formula & system & method & remark & solute binding energy relative to a substitutional site in bulk Rh, negative if bound [eV] \\
\hline
fcc Rh Σ3(112)[11̄0] symmetrical tilt grain boundary with Cl solute & solute replacing Rh at 1.1 Å from the GB plane, coverage of 1 atom per 0.71 nm² & DFT-r2SCAN & this method missed its lab check & -0.62 \\